Simulation summary

reaction SiHN(C(CH3)(NCH(CH3)2))(CH(CH3)2)* → iPr-amd* + SiH* on Ni/Si-terminated NiSi(010) (axes b < a < c), iPr-amd: N,N'-diisopropylacetamidinate by harmonic transition-state theory on r²SCAN+rVV10//rev-vdW-DF2 (remark: the same calculation in rev-vdW-DF2 missed its lab check on barriers) → 200 °C forward rate constant, log10(k/s⁻¹) 10.5, 300 °C forward rate constant, log10(k/s⁻¹) 11.0, 400 °C forward rate constant, log10(k/s⁻¹) 11.3, log10 of the reverse rate constant in s⁻¹ at 300 °C, per site at unit coverages 3.4
amorphous SiO2 with 4.1 OH per nm², reaction O-[C8H11O2Si]* + HfCl4 → O-HfCl3* + [C8H11O2Si]Cl at a full inhibitor layer of trimethoxy(phenyl)silane (bound by SiPh(OMe)3 + H* → SiC8H11O2* + CH4O; 2.1 per nm²), less one molecule per cell,, 1.45 nm² cell by optB88-vdW//r²SCAN+rVV10 (remark: not checked against measurements; one patch of a glass that a learned potential made; the reference layer relaxed to a lower form; the slab has a lower form) → ΔE‡ relative to the separated reactants 0.85 eV, activation energy from the adsorbed state 2.31 eV, reaction energy from the separated reactants to the adsorbed products -0.07 eV, reaction energy from the separated reactants to the separated products 1.33 eV
hydroxylated (-111) surface of monoclinic HfO₂ with 2.3 terminal and 2.3 bridging OH groups per nm², C atom (in C2H7OSi; bonded to 3 H and Si; one of 2 alike) of the adsorbed product of the step O-SiMe2(NMe2)* + H2O → O-SiMe2(OH)* + HNMe2 (earlier: SiMe2(NMe2)2 binds at O-H and loses NMe2 as HNMe2), coverage 0.76 per nm² by PBEsol ΔSCF on r²SCAN+rVV10 geometries (remark: its lab check passed, but had no case like this; the product may have lower forms) → C 1s binding energy (referenced to the vacuum level of the adsorbate-free surface, calibrated to one measured line) 289.31 eV
isolated neutral Co–In diatomic system, lowest electronic state found, relative to the separate atoms by scalar-relativistic LDA (remark: not checked against measurements) → potential energy of interaction with the atoms 0.7 Å apart 605.0 eV, potential energy of interaction with the atoms 0.8 Å apart 365.9 eV, potential energy of interaction with the atoms 0.9 Å apart 230.5 eV, potential energy of interaction with the atoms 1 Å apart 147.2 eV, potential energy of interaction with the atoms 1.1 Å apart 94.12 eV, potential energy of interaction with the atoms 1.2 Å apart 59.00 eV
diamond cubic Si (Fd-3m), Ga on Si's site next to Sn on Si's site, charge 0, spin 1/2, about C3v symmetry, nucleus: Si with 3 Si at 2.34 to 2.35 Å and 1 Sn at 2.53 Å, 2.53 Å from the atom with the most spin, mean of 3 alike by HSE06 (remark: probably depends on the cell's size; the isotropic part lacks core polarization) → Si-29 contact hyperfine constant 2.75 MHz, anisotropic ²⁹Si hyperfine constant b (A∥ = a + 2b) -3.67 MHz
P_Cu at the (101)[010] symmetric tilt grain boundary in θ-CuAl₂, one solute atom per 0.92 nm² by r²SCAN (remark: not checked against measurements; a lower structure of the clean boundary exists) → Δ(2γ_int) per solute atom in the Rice-Wang model, solute at its most stable site on either fracture surface (negative = embrittling) -0.98 eV, change in the Griffith work of interfacial separation due to the solute (most stable site on either fracture surface) -0.17 J/m2, free surface segregation energy E_seg (bulk CuAl₂ substitutional reference, solute in its lowest-energy site on either fracture surface, exothermic negative) -0.99 eV
amorphous In-Ga-Zn-O (In:Ga:Zn = 3:1:1), O atom (of a hydroxyl; neighbours In at 2.14 Å (which has 4 O), In at 2.25 Å (6 O), In at 2.40 Å (6 O); H at 0.990 Å; 0.99 Å from the defect) at interstitial H (charge +1; as a hydroxyl; nearest metals In at 2.6 Å, In at 2.7 Å, In at 2.8 Å, Ga at 2.8 Å and In at 3.0 Å) by r²SCAN with half a core hole (remark: such values missed their lab check; a learned potential made the glass) → defect-induced shift of the same atom's O K-edge onset 2.04 eV, shift in the center of gravity of the O K-edge absorption relative to the same atom without the defect 1.46 eV
amorphous InGaZnO4 of low density (5.24 g/cm³), O atom (bonded to 2 In, 1 Ga and 1 Zn; 3.17 Å from the defect) (the lower in coupling of 2 such) at an O vacancy (charge +2; the missing O was bonded to 2 Ga and 1 Zn; nearest metals Zn at 2.3 Å, Ga at 2.5 Å, Ga at 2.7 Å, In at 3.3 Å and Ga at 3.8 Å) by r²SCAN (remark: such values missed their lab check; a learned potential made the glass; includes a lasting rearrangement of the glass) → ¹⁷O C_Q -3.35 MHz, EFG asymmetry parameter η 0.56
gas-phase oxidative addition MoCp(CO)(NO) + CH4 → MoH(CH3)Cp(CO)(NO) by transition-state theory with Eckart tunneling on ωB97M-V//ωB97X-D3(BJ) (ωB97X-V for some structures) (remark: this method missed its lab check on rates; may be far slower at low pressure) → log10 P_rxn (per collision, T = 100 °C, high-pressure limit) -4.4, log10 P_rxn (per collision, T = 200 °C, high-pressure limit) -4.4, log10 P_rxn (per collision, T = 300 °C, high-pressure limit) -4.3, log10 P_rxn (per collision, T = 400 °C, high-pressure limit) -4.2
first intermediate in the aqueous cleavage of the Si-O bond of Si(NH2)(OH)2-OSiH3 (a cluster model of silicon oxynitride) by HF2⁻, 3 further explicit waters, etchant at 1 mol/L, associative path; at this point: adduct by ωB97M-V/SMD//B3LYP-D4 → Si-O Wiberg bond order (bond to the leaving group) 0.66, central Si atomic charge (IAO) 1.89 e, IAO partial charge of the leaving oxygen atom -1.03 e, Wiberg bond order of the new Si–F bond 0.50
O vacancy in a stack of orthorhombic Hf0.5Zr0.5O2 between W(001) electrodes with 6.0 more O per nm², 2.1 Å from the electrode's outer plane at interface 1, at a site bonded to 1 W + 2 Zr, 7.5×10¹³ per cm² by r²SCAN (remark: one site in one model; only its sign was checked against measurements) → electron barrier shift (positive for an increase in effective work function) -0.17 eV
fragmentation pathway [SiHCl₂Br]⁺ → SiCl₂Br + [H]⁺ (gas phase) by ωB97M-V//ωB97X-D3(BJ) (remark: not checked against measurements) → ΔE_diss(0 K) 6.59 eV